First-principles data

1. FE BaTiO₃ (tetragonal, P4mm, (001) orientation) between the Co-terminated faces of two CoAl(001) electrodes shorted together, t_FE = 17 cation layers, BaO-terminated, CoAl (CsCl type) strained to the FE lattice, sharp interfaces, single domain: PBEsol on r²SCAN+rVV10 geometries (remark: the same calculation in r2SCAN+rVV10 missed its lab check; sensitive to spin; carriers spilled into the film in r2SCAN+rVV10, so barriers and fields reflect a pinned band edge, not the interface; includes any change in the interface's bonding) change in electron Schottky barrier height on polarization reversal (P away from minus toward the electrode) 0.61 eV
2. 2H-WSe₂, V_Se, 2H phase, at the experimental lattice parameters, q = 0: DFT-r2SCAN (remark: such values missed their lab check, which had only other elements) W 4f ΔBE (initial state, defective minus perfect crystal, 3-atom average at 2.5 Å from the defect center) 0.04 eV, Se 3d ΔBE (initial state, defective minus perfect crystal, 6-atom average at 3.2 Å from the defect center) 0.00 eV, ΔE_B(Se 3d) w.r.t. perfect bulk (initial-state approx., 1 atom, 3.5 Å from defect center) -0.10 eV, Se 3d ΔBE (initial state, defective minus perfect crystal, 3-atom average at 3.7 Å from the defect center) -0.02 eV, W 4f ΔBE (initial state, defective minus perfect crystal, 3-atom average at 4.1 Å from the defect center) 0.04 eV, Se 3d ΔBE (initial state, defective minus perfect crystal, 6-atom average at 4.7 Å from the defect center) 0.09 eV
3. asymmetric 25.3° tilt grain boundary about [0001], (1 -1 0 0)/(7 -4 -3 0) in hcp Ru: DFT-r2SCAN r_max of the interstitial voids (to the nearest nucleus) 2.17 Å
4. pristine Mo(110), reaction MoOF4 → MoF4* + O* at a full inhibitor layer of acetylacetone (enol) (bound by Hacac → C5H7O2* + ½ H2; 3.3 per nm²), A = 1.54 nm² per cell: rev-vdW-DF2//r²SCAN+rVV10 (remark: not checked against measurements; from a constrained structure, not a true saddle) transition-state level, with the zero of energy at the separated reactants 0.46 eV, change in transition-state energy due to the inhibitor (inhibited − uninhibited, most favorable site on each) 3.93 eV
5. 3-layer stack of MoSi2N4 in AbBcBbA BcCaCcB CaAbAaC stacking, stacking order: bottom → top, anions: uppercase: rev-vdW-DF2 (remark: not checked against measurements) valence band maximum with respect to the top-surface vacuum level -5.295 eV, E_CBM w.r.t. the vacuum above the top surface -3.831 eV
6. Re(0001) with its terrace covered by 1.0 F per nm², etch step *ReO3 + *F → ReO3F(g) (the Re is an adatom, and takes F from the terrace), surface area of 1.05 nm² per cell: r²SCAN+rVV10 (remark: not checked against measurements; the product is barely a minimum) reverse barrier height referenced to the adsorbed products 0.02 eV
7. isolated Ru adatom on Ru-doped Ta(110) (25% substitution in the first layer): DFT-PBEsol (remark: the same calculation in r2SCAN+rVV10 missed its lab check on metal adatoms; the added element's arrangement is assumed) adatom binding energy relative to the free atom (negative = bound) -7.213 eV
8. wurtzite GaN (P63mc), Ga on N's site, charge +1, spin 3/2, about C3v symmetry, nucleus: Ga with 4 Ga at 2.33 to 2.34 Å, part of the defect and with the most spin: r²SCAN on HSE06 geometries nuclear quadrupole coupling constant (NQCC) of gallium-69 -0.51 MHz, spin density integrated over the atom's Voronoi cell 1.051 electrons
9. gaseous SO2Br, name: bromodioxosulfur: B2GP-PLYP-D3(BJ)//ωB97X-D3(BJ) (remark: not checked against measurements) first vertical ionization energy 10.64 eV, adiabatic ionization potential with rearrangement of the cation 9.73 eV, vertical electron affinity 3.29 eV, adiabatic electron affinity 4.15 eV, vertical detachment energy of the anion 4.32 eV
10. gas-phase dissociation of the loosely bound C₂H₅Cl⁻ complex into CH₂Cl⁻ and CH₃, parent molecule: chloroethane: ωB97M-V//ωB97X-D3(BJ) (remark: not checked against measurements) energy change on dissociation at 0 K 3.29 eV
11. Pca2_1 Hf₀.₅Zr₀.₅O₂ (001) slab in vacuum (8 cation layers), c is the polar axis, cation planes alternate between Hf and Zr, top and bottom surfaces each have 2 O replaced by 2 × 2 F per cell (26 Å²), face names follow the as-cut polarization: HSE06 on r²SCAN+rVV10 geometries (remark: not checked against measurements; the film left that phase as it relaxed, and what it became depends on the search; the k-mesh can miss a band edge) ionization potential E_vac − E_VBM at the positively polarized surface 8.57 eV, ionisation energy I of the surface with negative bound charge 8.58 eV, electron affinity χ of the positively poled surface 3.12 eV, electron affinity χ of the negatively poled surface 3.13 eV, theoretical energy band gap (counting any surface states) 5.45 eV
12. reaction RuO₂H(g) + e⁻ → Ru(O)H⁻(g) + O(g): ωB97M-V//ωB97X-D3(BJ) (remark: not checked against measurements; unsure, as CCSD(T) disagrees; a ground state's spin is unsure) thermochemical threshold at 0 K 3.50 eV
13. gas-phase reaction Al(dmap)Cl2 → Al(CH3N(CH2)CH3)Cl2 + CH3CHO, dmap: 1-dimethylamino-2-propoxide: rev-vdW-DF2//PBE0-D3(BJ) (remark: the same calculation in ωB97M-V missed its lab check on main-group barriers; the saddle lies below the separated products) activation enthalpy ΔH‡ at 298 K, one step 238.8 kJ mol⁻¹
14. c(4×4)β reconstruction of clean GaAs(001), reaction H2O(g) → OH* + H* (dissociative adsorption) at the two atoms of one dimer (bare As and bare As), site: central dimer of a block, cell area: 1.28 nm²: transition-state theory on HSE06-D3(BJ)//r²SCAN+rVV10 (remark: r2SCAN+rVV10 missed its lab check on barriers) log10 of the reaction rate per free site in s⁻¹ from the gas at 1 Torr and 400 °C -11.8, log10 of the reaction rate per free site in s⁻¹ from the gas at 1 Torr and 550 °C -9.1, log10 of the reaction rate per free site in s⁻¹ from the gas at 1 Torr and 700 °C -7.1, common logarithm of the rate constant in s⁻¹ for the adsorbed reactant to cross the barrier at 400 °C -4.9, common logarithm of the rate constant in s⁻¹ for the adsorbed reactant to cross the barrier at 550 °C -2.0
15. electron-impact cracking of RuBr(CO)₃ gas to RuBr(CO)₂⁺ + CO + 2e⁻: PBE0-D3(BJ)//ωB97X-D3(BJ) (remark: not checked against measurements) thermochemical threshold at 0 K 10.04 eV
16. NiAl intermetallic (Pm3̄m), freestanding nanowire (growth direction [100], diameter 0.56 nm), Al₃Ni₃ per period, 6 atoms in total: DFT-r2SCAN broken-bond fraction of the ideal bulk-truncated structure (bulk bonds ≤ 2.97 Å) 43 %, undercoordinated atom fraction (as cut, before relaxation) 100 %
17. near-interface C dangling bond backed by three Si, SiO₂ on the polar faces of 4H-SiC, model 4, d = 0.9 Å into 4H-SiC, interface 2: SiO₂/C-face 4H-SiC(0001̄): DFT-HSE06 (remark: one site in one model; this method failed its lab check) position of the 0/-1 charge transition level relative to the valence-band maximum of 4H-SiC 1.54 eV, E_C − ε(0/-1) of 4H-SiC 1.60 eV, E(0/-1) − E_V, with E_V of amorphous SiO₂ 4.03 eV, (0/-1) charge transition level below the CBM of amorphous SiO₂ 3.44 eV
18. the gas-phase dissociative ionization e⁻ + CHClBr2 → CClBr2 + H⁺ + 2 e⁻: r²SCAN-D4//ωB97X-D3(BJ) thermochemical threshold at 0 K 17.31 eV
19. first intermediate in the aqueous cleavage of the Si-Si bond of Si(SiH3)(OH)2-SiH3 (a cluster model of silicon) by F⁻ with NH4⁺, 3 further explicit waters, etchant at 1 mol/L, its parts already together, associative path; at this point: adduct: ωB97M-V/SMD//B3LYP-D4 Wiberg bond order (WBO) of the silicon–silicon bond to the leaving group 0.90, IAO atomic charge at the Si centre 1.14 e, IAO partial charge of the leaving silicon atom 0.29 e, Wiberg bond order of the new Si–F bond 0.40
20. bare W(110), N atom (bonded to 2 C, and to W of the surface) of intact adsorbed pyridine, coverage 0.88 per nm²: r²SCAN ΔSCF on r²SCAN+rVV10 geometries (remark: not checked against measurements) core-level N 1s binding-energy shift (relative to N bonded to 2 C in gaseous pyridine, after adding the adsorbate-free surface's work function) -1.67 eV, initial-state part of the N 1s shift (relative to N bonded to 2 C in gaseous pyridine, after adding the adsorbate-free surface's work function) 1.61 eV, final-state (screening) part of the N 1s shift (relative to N bonded to 2 C in gaseous pyridine, after adding the adsorbate-free surface's work function) -3.28 eV
21. amorphous In-Ga-Zn oxide (In:Ga:Zn = 5:1:3), O atom (bonded to 1 In and 3 Zn; 3.05 Å from the defect) at an O vacancy holding one H (charge +1; as H on metal; the missing O was bonded to 2 In, 1 Ga and 1 Zn; nearest metals Ga at 2.0 Å, In at 2.3 Å, In at 2.5 Å, Zn at 2.5 Å and In at 3.4 Å): DFT-r2SCAN (remark: not checked against measurements; a learned potential made the glass; without the cell's charged background, about 0.2 eV higher per unit of positive charge; with the core hole its sign may differ) O 1s binding energy shift in the initial-state approximation, relative to the O mean in the pristine film 0.00 eV, defect-induced initial-state shift in the O 1s binding energy of the same atom 0.27 eV
22. SiH₂I₂ adsorbed on H-terminated Si(100)-(2×1) with one H per dimer atom, not dissociated, surface concentration 0.85E14 cm-2: HSE06-D3//r²SCAN+rVV10 (remark: not checked against measurements) electronic adsorption energy ΔE_ads, exothermic negative -0.62 eV
23. yttrium silicide (YSi) (Cmcm), V_Y: DFT-PBEsol (remark: the same calculation in r2SCAN missed its lab check on diffusion in compounds) migration barrier along the a axis 2.16 eV, activation energy for diffusion along a (formation + migration), stoichiometric crystal at 300 °C 4.42 eV, activation energy for migration along [001] 2.16 eV, activation enthalpy for diffusion parallel to c, ΔH_f + ΔH_m, at stoichiometry and 300 °C 4.42 eV
24. a-In–Ga–Zn–O with cation ratio In:Ga:Zn = 4:2:3, In atom (neighbours O at 2.15, 2.17, 2.27, 2.28 and 2.31 Å; H at 1.80 Å; nearest metal In at 3.04 Å; 1.8 Å from the defect) at interstitial H (charge -1; as H on metal; nearest metals In at 1.8 Å, Zn at 2.3 Å, In at 2.8 Å, Zn at 3.0 Å and Zn at 3.1 Å): LAK ΔSCF on r²SCAN geometries (remark: not checked against measurements; a learned potential made the glass; usually not the lowest form at this charge; without the cell's charged background, about 0.2 eV higher per unit of positive charge) In 3d core-level binding energy shift relative to the In average in the defect-free film -0.12 eV
25. water attack on cluster-modeled SiBN (B(OH)₂-NHSiH₃) with B-N bond rupture in aqueous solution, in pure water, 3 extra waters treated explicitly, associative pathway other than the most favorable one found: PBE0-D3(BJ)/SMD//B3LYP-D4 (remark: this method missed its lab check) Gibbs free energy barrier at 25 °C (largest rise from the reactants or any preceding minimum) 76.5 kJ mol⁻¹
26. reaction Nb(CH3O)5(g) + 4 SiH3Cl(g) → NbSi2(s) + 2 SiCl2(g) + 5 CO(g) + 27/2 H2(g): RPBE//rev-vdW-DF2 (remark: this method missed its lab check, putting depositions too far uphill) reaction energy from total electronic energies 10.79 eV, ΔG_rxn (200 °C, each gas at 1 bar) -0.65 eV, ΔG_rxn (300 °C, each gas at 1 bar) -2.59 eV, ΔG_rxn (400 °C, each gas at 1 bar) -4.55 eV
27. cluster of 3 Bi atoms on the bare AlN(101̄0) surface, adsorbed without reacting with the surface: DFT-PBEsol (remark: the same calculation in r2SCAN+rVV10 missed its lab check) energy of the heaped or upright form less the flat-lying form 1.42 eV
28. a-InGaZnO₄ obtained at a quenching rate of 3 K ps⁻¹, In atom (bonded to 6 O at 2.07 to 2.31 Å), sample 2, generated by quenching, no defect introduced: HSE06 on r²SCAN geometries (remark: such values missed their lab check, which had only other elements; a learned potential made the glass) ¹¹⁵In quadrupolar coupling constant C_Q -244 MHz
29. gaseous GaMe2(NEtMe), name: (ethylmethylamido)dimethylgallium: ωB97M-V//ωB97X-D3(BJ) (remark: not checked against measurements; the ion is at best metastable) adiabatic electron affinity -0.23 eV, vertical detachment energy of the anion 0.61 eV
30. SiH2F2 adsorbed on Si-terminated tetragonal MoSi2(112): r²SCAN+rVV10//rev-vdW-DF2 (remark: the same calculation in rev-vdW-DF2 missed its lab check on binding energies) harmonic ΔG_ads at 200 °C, 10 Pa 0.82 eV, harmonic ΔG_ads at 300 °C, 10 Pa 1.03 eV, harmonic ΔG_ads at 400 °C, 10 Pa 1.24 eV
31. dissociative electron attachment to gas-phase CaI yielding I⁻ and Ca: r²SCAN-D4//ωB97X-D3(BJ) (remark: not checked against measurements) thermochemical threshold at 0 K 0.18 eV
32. gaseous AlCl(NHMe)⁺, singlet, cation of: chloro(methylamido)aluminium: ωB97X-D3(BJ) Al–Cl distance 2.003 Å, Al–N distance 1.707 Å, θ_Cl-Al-N 179 degrees